Calculated properties

crystal; space group; case; method; result
LiAgAl2S4; I-4; -; DSH; theoretical lowest direct bandgap 4.948 eV
copper zinc hafnium selenide (Cu2ZnHfSe4); #121; -; B3PW91; volume per atom 23 Å³/atom
mercury zinc telluride (HgZn5Te6); #156; -; Stillinger-Weber (force field); bulk modulus K 50 GPa
tungsten niobium carbide (W2Nb3C5); #187; on the lattice of W2Mo3C5; LDA; DOS within ~0.2 eV of E_F 0.449 states/eV per atom